First-principles data

Rb$_3$TaCl$_2$F$_6$ (space group C2/m) was studied in DFT-r2SCAN, where its energy spacing of the two uppermost valence bands equals 0.03 eV.

Within r2SCAN+rVV10, BCl3 (space group P63/m) is found to have an energy spacing of the two uppermost valence bands of 0.00 eV.

BaMg$_5$Bi$_4$ (space group P$\bar{3}$m1) was studied in r2SCAN+rVV10, where its energy spacing of the two uppermost valence bands equals 0.05 eV.

Within DFT-r2SCAN, Y(SeO$_3$)F (space group P2$_1$/m) is found to have an energy spacing of the two uppermost valence bands of 0.00 eV.